DFT results

| compound | system | functional | remark | result |
|---|---|---|---|---|
| amorphous multicomponent oxide with In, Ga and Zn cations in a mole ratio of 3:2:1 | In atom (bonded to 6 O; 3.79 Å from the defect) at interstitial H (charge +1; as a hydroxyl; nearest metals Ga at 2.5 Å, In at 2.6 Å, In at 2.7 Å, In at 2.8 Å and In at 2.8 Å) | r2SCAN | not checked against measurements; a learned potential made the glass; without the cell's charged background, about 0.2 eV higher per unit of positive charge; with the core hole its sign may differ | In 1s BE shift (initial state only) vs. mean In BE of the defect-free film 0.08 eV; In 1s binding energy shift in the initial-state approximation, relative to the same atom without the defect 0.07 eV |
| amorphous multicomponent oxide with In, Ga and Zn cations in a mole ratio of 2:3:1 | In atom (bonded to 5 O and 2 H; to 6 O without the defect; 2.10 Å from the defect) at an O vacancy holding two H (charge 0; as two H on metals; the missing O was bonded to 1 In and 2 Ga; nearest metals Ga at 1.8 Å, In at 2.2 Å, Ga at 2.4 Å, Ga at 3.4 Å and Ga at 3.8 Å) | r2SCAN | not checked against measurements; a learned potential made the glass; with the core hole its sign may differ | In 1s BE shift (initial state only) vs. mean In BE of the defect-free film 0.44 eV; In 1s binding energy shift in the initial-state approximation, relative to the same atom without the defect 0.29 eV |
| amorphous multicomponent oxide with In, Ga and Zn cations in a mole ratio of 5:1:6 | In atom (bonded to 6 O; 3.97 Å from the defect) at interstitial H (charge -1; as H on metal; nearest metals Zn at 1.7 Å, Zn at 1.9 Å, In at 2.3 Å, Zn at 2.5 Å and Zn at 3.1 Å) | r2SCAN | not checked against measurements; a learned potential made the glass; usually not the lowest form at this charge; includes a lasting rearrangement of the glass; without the cell's charged background, about 0.2 eV higher per unit of positive charge; with the core hole its sign may differ | In 1s BE shift (initial state only) vs. mean In BE of the defect-free film 0.20 eV; In 1s binding energy shift in the initial-state approximation, relative to the same atom without the defect -0.24 eV |
| amorphous multicomponent oxide with In, Ga and Zn cations in a mole ratio of 4:1:1 | In atom (bonded to 6 O; 2.71 Å from the defect) at an O vacancy holding two H (charge +2; as one H on metal and a hydroxyl; the missing O was bonded to 3 In and 1 Zn; nearest metals In at 2.1 Å, In at 2.3 Å, Zn at 2.3 Å, In at 2.6 Å and Ga at 3.3 Å) | r2SCAN | not checked against measurements; a learned potential made the glass; without the cell's charged background, about 0.2 eV higher per unit of positive charge; with the core hole its sign may differ | In 1s BE shift (initial state only) vs. mean In BE of the defect-free film -0.18 eV; In 1s binding energy shift in the initial-state approximation, relative to the same atom without the defect 0.41 eV |
| a-In-Zn-O (cation ratio In:Zn = 2:1) | In atom (with a share of the trapped electrons; neighbours O at 2.09, 2.15, 2.21 and 2.34 Å; nearest metal Zn at 2.93 Å; 2.01 Å from the defect) at an O vacancy (charge 0; the missing O was bonded to 4 In; nearest metals In at 2.0 Å, In at 2.0 Å, In at 2.5 Å, In at 2.6 Å and In at 3.3 Å) | r2SCAN | not checked against measurements; a learned potential made the glass; it may ionize in a larger cell; includes a lasting rearrangement of the glass; with the core hole its sign may differ | In 1s BE shift (initial state only) vs. mean In BE of the defect-free film 0.31 eV; In 1s binding energy shift in the initial-state approximation, relative to the same atom without the defect 1.07 eV |
| a-In-Zn-O (cation ratio In:Zn = 1:1) | In atom (bonded to 4 O; to 5 O without the defect; 2.44 Å from the defect) at an O vacancy holding one H (charge +1; as H on metal; the missing O was bonded to 1 In and 2 Zn; nearest metals Zn at 1.8 Å, Zn at 1.9 Å, In at 2.4 Å, In at 3.4 Å and Zn at 3.5 Å) | r2SCAN | not checked against measurements; a learned potential made the glass; without the cell's charged background, about 0.2 eV higher per unit of positive charge; with the core hole its sign may differ | In 1s BE shift (initial state only) vs. mean In BE of the defect-free film 0.08 eV; In 1s binding energy shift in the initial-state approximation, relative to the same atom without the defect 0.23 eV |
| a-In-Ga-O (cation ratio In:Ga = 1:2) | In atom (bonded to 6 O; to 5 O without the defect; 3.37 Å from the defect) at an O vacancy (charge +2; the missing O was bonded to 3 Ga; nearest metals Ga at 2.1 Å, Ga at 2.4 Å, Ga at 2.5 Å, In at 3.2 Å and Ga at 3.3 Å) | r2SCAN | not checked against measurements; a learned potential made the glass; without the cell's charged background, about 0.2 eV higher per unit of positive charge; with the core hole its sign may differ | In 1s BE shift (initial state only) vs. mean In BE of the defect-free film -0.29 eV; In 1s binding energy shift in the initial-state approximation, relative to the same atom without the defect 0.04 eV |
| amorphous multicomponent oxide with In, Ga and Zn cations in a mole ratio of 4:2:3 | In atom (bonded to 5 O; 3.38 Å from the defect) at an O vacancy with one H 2.2 Å away (charge -1; as H on metal; the missing O was bonded to 1 In, 1 Ga and 2 Zn; the metals nearest to the vacant site are Zn at 1.4 Å, Ga at 1.5 Å, Zn at 2.0 Å, In at 2.4 Å and Zn at 3.4 Å) | r2SCAN | not checked against measurements; a learned potential made the glass; it may ionize in a larger cell; metals trap two of the electrons, and in HSE06 such forms are almost never as stable as charge +1; without the cell's charged background, about 0.2 eV higher per unit of positive charge; with the core hole its sign may differ | In 1s BE shift (initial state only) vs. mean In BE of the defect-free film -0.10 eV; In 1s binding energy shift in the initial-state approximation, relative to the same atom without the defect 0.11 eV |
| a-In-Zn-O (cation ratio In:Zn = 5:1) | In atom (with a share of the trapped electrons; neighbours O at 2.12, 2.13, 2.23 and 2.34 Å; nearest metal In at 2.90 Å; 1.53 Å from the defect) at an O vacancy (charge 0; the missing O was bonded to 3 In; nearest metals In at 1.5 Å, In at 1.9 Å, In at 2.7 Å, In at 2.8 Å and Zn at 2.9 Å) | r2SCAN | not checked against measurements; a learned potential made the glass; with the core hole its sign may differ | In 1s BE shift (initial state only) vs. mean In BE of the defect-free film 0.77 eV; In 1s binding energy shift in the initial-state approximation, relative to the same atom without the defect 0.49 eV |
| amorphous multicomponent oxide with In, Ga and Zn cations in a mole ratio of 2:1:1 | In atom (neighbours O at 2.15, 2.15, 2.18, 2.25 and 2.39 Å; H at 1.84 Å; nearest metal Zn at 3.22 Å; 1.84 Å from the defect) at interstitial H (charge -1; as H on metal; nearest metals In at 1.8 Å, Ga at 1.9 Å, Ga at 2.7 Å, Ga at 3.2 Å and In at 3.2 Å) | r2SCAN | not checked against measurements; a learned potential made the glass; the structure isn't a minimum in HSE06; usually not the lowest form at this charge; includes a lasting rearrangement of the glass; without the cell's charged background, about 0.2 eV higher per unit of positive charge; with the core hole its sign may differ | In 1s BE shift (initial state only) vs. mean In BE of the defect-free film 0.20 eV; In 1s binding energy shift in the initial-state approximation, relative to the same atom without the defect -0.07 eV |
| a-In-Ga-O (cation ratio In:Ga = 2:1) | In atom (bonded to 5 O and 1 H; to 6 O without the defect; 2.28 Å from the defect) at an O vacancy holding one H (charge -1; as H on metal; the missing O was bonded to 2 In and 2 Ga; nearest metals In at 1.9 Å, Ga at 1.9 Å, Ga at 2.1 Å, In at 2.6 Å and Ga at 3.5 Å) | r2SCAN | not checked against measurements; a learned potential made the glass; metals trap two of the electrons, and in HSE06 such forms are almost never as stable as charge +1; without the cell's charged background, about 0.2 eV higher per unit of positive charge; with the core hole its sign may differ | In 1s BE shift (initial state only) vs. mean In BE of the defect-free film 0.19 eV; In 1s binding energy shift in the initial-state approximation, relative to the same atom without the defect -0.07 eV |
| a-In-Ga-O (cation ratio In:Ga = 3:1) | In atom (bonded to 6 O; 3.89 Å from the defect) at an O vacancy holding two H (charge 0; as two H on metals; the missing O was bonded to 3 In and 1 Ga; nearest metals Ga at 2.1 Å, In at 2.2 Å, In at 2.2 Å, In at 2.3 Å and In at 3.6 Å) | r2SCAN | not checked against measurements; a learned potential made the glass; with the core hole its sign may differ | In 1s BE shift (initial state only) vs. mean In BE of the defect-free film 0.20 eV; In 1s binding energy shift in the initial-state approximation, relative to the same atom without the defect -0.08 eV |
| amorphous multicomponent oxide with In, Ga and Zn cations in a mole ratio of 2:1:2 | In atom (bonded to 6 O; 3.81 Å from the defect) at interstitial H (charge -1; as a hydroxyl; nearest metals Zn at 2.6 Å, Zn at 2.7 Å, In at 2.7 Å, Ga at 3.0 Å and Zn at 3.2 Å) | r2SCAN | not checked against measurements; a learned potential made the glass; it may ionize in a larger cell; metals trap two of the electrons, and in HSE06 such forms are almost never as stable as charge +1; includes a lasting rearrangement of the glass; without the cell's charged background, about 0.2 eV higher per unit of positive charge; with the core hole its sign may differ | In 1s BE shift (initial state only) vs. mean In BE of the defect-free film -0.11 eV; In 1s binding energy shift in the initial-state approximation, relative to the same atom without the defect -0.16 eV |
| amorphous multicomponent oxide with In, Ga and Zn cations in a mole ratio of 1:1:2 | In atom (bonded to 5 O; 3.02 Å from the defect) at interstitial H (charge +1; as a hydroxyl; nearest metals Zn at 2.4 Å, In at 2.6 Å, In at 2.7 Å, Zn at 2.9 Å and Zn at 3.0 Å) | r2SCAN | not checked against measurements; a learned potential made the glass; without the cell's charged background, about 0.2 eV higher per unit of positive charge; with the core hole its sign may differ | In 1s BE shift (initial state only) vs. mean In BE of the defect-free film 0.16 eV; In 1s binding energy shift in the initial-state approximation, relative to the same atom without the defect 0.11 eV |
| amorphous multicomponent oxide with In, Ga and Zn cations in a mole ratio of 1:2:1 | In atom (neighbours O at 2.11, 2.14, 2.14, 2.14 and 2.34 Å; nearest metal Ga at 3.12 Å), quenched structure 6, no defects | r2SCAN | not checked against measurements; a learned potential made the glass | In 1s BE shift (initial state only) vs. mean In BE of the defect-free film 0.23 eV |
| amorphous In-Ga-Zn oxide (In:Ga:Zn = 1:1:4) | In atom (bonded to 4 O; to 5 O without the defect; 2.54 Å from the defect) at an O vacancy holding one H (charge +1; as H on metal; the missing O was bonded to 1 In, 1 Ga and 2 Zn; nearest metals Ga at 1.8 Å, Zn at 2.0 Å, In at 2.5 Å, Zn at 2.6 Å and Ga at 3.2 Å) | r2SCAN | not checked against measurements; a learned potential made the glass; without the cell's charged background, about 0.2 eV higher per unit of positive charge; with the core hole its sign may differ | In 1s BE shift (initial state only) vs. mean In BE of the defect-free film 0.77 eV; In 1s binding energy shift in the initial-state approximation, relative to the same atom without the defect 0.48 eV |